Calculated properties

At the DFT-r2SCAN level, Y8Bi3SbS6 in P-6m2 (remark: doubtful: it includes the strain energy of another functional's geometry) shows a mixing energy relative to Y4Sb2S3 and Y4Bi2S3 in the P-6m2 structure of 4.748 meV/atom. According to DFT-PBEsol, Y4BiSbS3 in P-6m2 has a mixing energy relative to Y4Sb2S3 and Y4Bi2S3 in the P-6m2 structure of 0.918 meV/atom.